Calculated properties

When the gas-phase reaction Hf(CH3O)(MeCp)2(CH3) + SiH3NHSiH3 → Hf(N(SiH3)2)(CH3O)(MeCp)(CH3) + MeCpH (second reactant: a molecular model of an imide bridge; surface modeled: silicon nitride; MeCpH: 1-methylcyclopentadiene) is calculated with ωB97X-D3(BJ), the change in entropy from reactants to products at 298 K and 1 bar is 27.3 J/(mol K) and the zero-point energy correction to the reaction enthalpy is -5.8 kJ/mol.

We ran LAK on r²SCAN geometries on a Zn atom (with a share of the trapped electrons; neighbours O at 1.92, 2.08 and 2.19 Å; nearest metal Ga at 2.41 Å; 2.47 Å from the defect) at interstitial H (charge -1; as a hydroxyl; nearest metals Zn at 2.5 Å, Zn at 2.6 Å, In at 2.6 Å, In at 2.8 Å and Ga at 2.9 Å) in InGaZnO4 (amorphous) (remark: such values missed their lab check; a learned potential made the glass; metals trap two of the electrons, and in HSE06 such forms are almost never as stable as charge +1; includes a lasting rearrangement of the glass) and found that its ⁶⁷Zn C_Q is -28.8 MHz and its η_Q is 0.43.